Computed values

crystal & system & functional & remark & quadrupole coupling C_Q of ¹⁷O [MHz] & field-gradient asymmetry η \\
\hline
amorphous InGaZnO$_{4}$ with a low mass density of 5.53 g cm⁻³ & O atom (bonded to 3 In and 1 Zn; 3.19 Å from the defect) at interstitial H (charge -1; as a hydroxyl; nearest metals Zn at 2.4 Å, In at 2.5 Å, In at 2.5 Å, In at 2.6 Å and Ga at 2.9 Å) & r2SCAN & such values missed their lab check; a learned potential made the glass; it may ionize in a larger cell; metals trap two of the electrons, and in HSE06 such forms are almost never as stable as charge +1 & -2.42 & 0.30 \\